DFT results

PBEsol on HSE06 geometries run on rutile TiO2 in P42/mnm, Ru at the Ti position (RuTi), charge +2, spin 1, about C2 symmetry, nucleus: Ti with 6 O at 1.83 to 2.12 Å, 3.04 Å from the atom with the most spin, mean of 2 alike (remark: hardly checked against measurements for such a metal) finished: isotropic ⁴⁷Ti hyperfine coupling a = -5.46 MHz, axial ⁴⁷Ti hyperfine coupling b (A∥ = a + 2b) = -0.87 MHz